Computed values

Within rMS-RPBEl, a neutral Au-on-La antisite in La2Pd3AuSb4 (P-4m2) (30-atom cell, from the pure elements) (remark: doubtful: it includes the strain energy of another functional's geometry) is found to have a ΔE$_{f}$ of 4.44 eV.